Simulation summary

Formula & Space group & Functional & Volume [Å³ per atom] \\
\hline
Ti$_{2}$MoSi$_{2}$ & P4/mbm, tetragonal & r2SCAN & 14.7 \\
Ca$_{2}$Rh & I4/mcm, tetragonal & optB88-vdW & 25.3 \\